First-principles data

crystal & space group & theory & result \\
\hline
Sc$_2$Pt$_2$Zn$_3$ & C2/m & r²SCAN & resistivity–mean free path product along the worst axis 21.6 ×10⁻¹⁶ Ω m² \\
Ti$_2$CoNiRh$_2$Al$_2$ & P-4m2 & r²SCAN & resistivity–mean free path product along the worst axis 14.1 ×10⁻¹⁶ Ω m² \\
Zr3AlB4 & Pmmm & r²SCAN & resistivity–mean free path product along the worst axis 27.1 ×10⁻¹⁶ Ω m² \\
Sr4Pd3Zn & Pmm2 & r²SCAN & resistivity–mean free path product along the worst axis 40.2 ×10⁻¹⁶ Ω m² \\
UCuGe & P-6m2 & r²SCAN & resistivity–mean free path product along the worst axis 33.1 ×10⁻¹⁶ Ω m²; charge-current spin polarization P$_j$ 74 % \\
tetragonal tungsten bronze Sr$_3$Nb$_5$O$_{15}$ & - & r²SCAN & resistivity–mean free path product along the worst axis 122 ×10⁻¹⁶ Ω m² \\
Y$_2$RhPt$_5$ & Pbam & r²SCAN & resistivity–mean free path product along the worst axis 12.3 ×10⁻¹⁶ Ω m² \\
Sc$_2$Pt$_3$AuSi$_4$ & P-4m2 & r²SCAN & resistivity–mean free path product along the worst axis 20.3 ×10⁻¹⁶ Ω m² \\
La$_6$Sc$_2$Mg & C2/m & r²SCAN & resistivity–mean free path product along the worst axis 42.1 ×10⁻¹⁶ Ω m² \\
ThGa2 & I41/amd & r²SCAN & resistivity–mean free path product along the worst axis 84.3 ×10⁻¹⁶ Ω m² \\
Co2Pt & I4/mmm & r²SCAN & resistivity–mean free path product along the worst axis 9.94 ×10⁻¹⁶ Ω m²; charge-current spin polarization P$_j$ 39 % \\
La$_3$Cu$_3$Ga & Cmcm & r²SCAN & resistivity–mean free path product along the worst axis 25.1 ×10⁻¹⁶ Ω m² \\
Mg$_3$Ir$_8$B$_6$ & Fmmm & r²SCAN & resistivity–mean free path product along the worst axis 34.0 ×10⁻¹⁶ Ω m² \\
VW & P2$_1$/m & r²SCAN & resistivity–mean free path product along the worst axis 7.72 ×10⁻¹⁶ Ω m² \\
Sr2IrAu3Ge4 & P-4m2 & r²SCAN & resistivity–mean free path product along the worst axis 50.6 ×10⁻¹⁶ Ω m² \\
KPtCl$_6$ & C2/c & r2SCAN+rVV10 & resistivity–mean free path product along the worst axis 130 ×10⁻¹⁶ Ω m²; charge-current spin polarization P$_j$ -42 % \\